First-principles data

Q: What does GGA-PBEsol give for LuO2 (space group P4/nmm, tetragonal)?
A: The formation enthalpy is -2.82 eV/atom.

Q: What does MACE-MPA-0 (machine-learned potential) give for Bi2Pb2O7 (space group Fd-3m, cubic)?
A: The formation enthalpy is -1.14 eV/atom.

Q: What does GGA-PBEsol give for K2LaLuTe4 (space group C2/m)?
A: The formation enthalpy is -1.38 eV/atom.

Q: What does GGA-PBEsol give for PtPdNi2Ge4 (space group Pm, monoclinic)?
A: The formation enthalpy is -0.42 eV/atom.

Q: What does PBE+D3(BJ) give for W2S3Te (space group Imm2, orthorhombic)?
A: The formation enthalpy is -0.69 eV/atom.

Task: estimate the PET-OMAD-S (machine-learned potential) result for Te2Se7 (space group P1, triclinic).
Answer: formation enthalpy 0.00 eV/atom

Task: estimate the DFT-LDA result for a 2D form of TiPbPBr (remark: doubtful: it includes the strain energy of another functional's geometry).
Answer: formation enthalpy -0.67 eV/atom

Q: What does DFT-LDA give for Hf4Nb3 (space group Imm2)?
A: The formation enthalpy is 0.16 eV/atom.

Q: What does r²SCAN give for HfPtS2Se2 (space group P2/m, monoclinic) (remark: doubtful: it includes the strain energy of another functional's geometry)?
A: The formation enthalpy is -1.00 eV/atom.

Q: What does revTPSS give for ReWMoO9 (space group P2/m) (remark: doubtful: it includes the strain energy of another functional's geometry)?
A: The formation enthalpy is -1.69 eV/atom.

Task: estimate the GGA-PBE result for ScGaO3 (space group R32, rhombohedral).
Answer: formation enthalpy -2.63 eV/atom

Task: estimate the GGA-PBE result for Ga5P4As (space group Imm2).
Answer: formation enthalpy -0.41 eV/atom

Q: What does TPSS give for TaInS2 (space group P-6m2, hexagonal) (remark: doubtful: it includes the strain energy of another functional's geometry)?
A: The formation enthalpy is -0.87 eV/atom.

Task: estimate the PET-OMat-S (machine-learned potential) result for a 2D form of SnMoSe3Te.
Answer: formation enthalpy -0.20 eV/atom

Task: estimate the rev-vdW-DF2 result for B2NSb (space group P-6m2, hexagonal).
Answer: formation enthalpy 1.54 eV/atom

Task: estimate the PET-OMat-S (machine-learned potential) result for MnCoSb4 (space group P2/m, monoclinic).
Answer: formation enthalpy -0.08 eV/atom